DFT results

The (110) surface plane of tetragonal Co2ZnAl3 [P4/mmm] (8.1 Å thick) was studied in r2SCAN meta-GGA, where its nearest-neighbor distance averaged over all atoms equals 2.466 angstrom, its slab thickness between the outermost nuclei equals 6.750 angstrom and its min. internuclear distance equals 2.387 angstrom. Within r2SCAN meta-GGA, the (100) surface plane of monoclinic AgIBr2 [C2/m] (14.7 Å thick) is found to have a nearest-neighbor distance averaged over all atoms of 2.749 angstrom, a slab thickness between the outermost nuclei of 13.70 angstrom and a min. internuclear distance of 2.711 angstrom. The (110) surface plane of tetragonal Zr5Se4 [I4/m] (21.9 Å thick) was studied in r2SCAN meta-GGA, where its nearest-neighbor distance averaged over all atoms equals 2.768 angstrom, its slab thickness between the outermost nuclei equals 19.55 angstrom and its min. internuclear distance equals 2.733 angstrom. Within r2SCAN meta-GGA, the (10-11) surface plane of trigonal Li2CeN2 [P-3m1] (8.0 Å thick) is found to have a nearest-neighbor distance averaged over all atoms of 2.115 angstrom, a slab thickness between the outermost nuclei of 6.608 angstrom and a min. internuclear distance of 2.046 angstrom. The (10-10) surface of AuCoO2 [R-3m] (8.3 Å film) was studied in r2SCAN meta-GGA, where its nearest-neighbor distance averaged over all atoms equals 1.919 angstrom, its slab thickness between the outermost nuclei equals 7.606 angstrom and its min. internuclear distance equals 1.766 angstrom. Within r2SCAN meta-GGA, the (11-20) surface of IrCo2Ni [P-6m2] (5.2 Å film) is found to have a nearest-neighbor distance averaged over all atoms of 2.416 angstrom, a slab thickness between the outermost nuclei of 3.922 angstrom and a min. internuclear distance of 2.369 angstrom. Within r2SCAN meta-GGA, the (10-10) surface plane of rhombohedral Pd5Ni [R32] (8.1 Å thick) is found to have a nearest-neighbor distance averaged over all atoms of 2.588 angstrom, a slab thickness between the outermost nuclei of 6.756 angstrom and a min. internuclear distance of 2.463 angstrom. Within r2SCAN meta-GGA, the (10-10) surface plane of rhombohedral LiTl2TiCl6 [R-3] (8.0 Å thick) is found to have a nearest-neighbor distance averaged over all atoms of 2.473 angstrom, a slab thickness between the outermost nuclei of 9.687 angstrom and a min. internuclear distance of 2.235 angstrom. Within r2SCAN meta-GGA, the (111) surface plane of cubic AuAg3In8 [Pm-3m] (7.6 Å thick) is found to have a nearest-neighbor distance averaged over all atoms of 2.825 angstrom, a slab thickness between the outermost nuclei of 5.731 angstrom and a min. internuclear distance of 2.800 angstrom. Within GGA-PBEsol, the (101) surface plane of tetragonal SrMnSb2 [P4/nmm] (4.1 Å thick) (remark: not the ground state) is found to have a nearest-neighbor distance averaged over all atoms of 2.832 angstrom, a slab thickness between the outermost nuclei of 3.450 angstrom and a min. internuclear distance of 2.571 angstrom. The (11-20) surface plane of wurtzite cadmium monoxide (3.6 Å thick) was studied in GGA-PBEsol, where its nearest-neighbor distance averaged over all atoms equals 2.097 angstrom, its slab thickness between the outermost nuclei equals 1.875 angstrom and its min. internuclear distance equals 2.097 angstrom. The (101) surface plane of tetragonal Zr4CoPd [P4/mcc] (8.3 Å thick) was studied in r2SCAN meta-GGA, where its nearest-neighbor distance averaged over all atoms equals 2.612 angstrom, its slab thickness between the outermost nuclei equals 6.925 angstrom and its min. internuclear distance equals 2.472 angstrom. The (10-11) surface plane of rhombohedral tin sesquiselenide [R-3c] (8.7 Å thick) was studied in GGA-PBEsol, where its nearest-neighbor distance averaged over all atoms equals 2.659 angstrom, its slab thickness between the outermost nuclei equals 7.662 angstrom and its min. internuclear distance equals 2.553 angstrom. The (010) surface plane of orthorhombic MnSnSb2O8 [Cmmm] (6.8 Å thick) was studied in r2SCAN meta-GGA (remark: not the ground state), where its nearest-neighbor distance averaged over all atoms equals 2.006 angstrom, its slab thickness between the outermost nuclei equals 6.295 angstrom and its min. internuclear distance equals 1.971 angstrom. The (100) surface plane of tetragonal Co2Zn2Ga [P4/mbm] (5.9 Å thick) was studied in GGA-PBEsol, where its nearest-neighbor distance averaged over all atoms equals 2.322 angstrom, its slab thickness between the outermost nuclei equals 4.411 angstrom and its min. internuclear distance equals 2.216 angstrom. Within GGA-PBEsol, a (001) surface slab of lithium ytterbium oxide (roughly 7 Å in thickness, outermost Yb sites occupied by Y) (remark: doubtful) is found to have a nearest-neighbor distance averaged over all atoms of 2.196 angstrom, a thickness d from the bottommost to the topmost atom of 5.588 angstrom and a nearest-neighbour separation between a substitutional atom and the host film of 2.196 angstrom.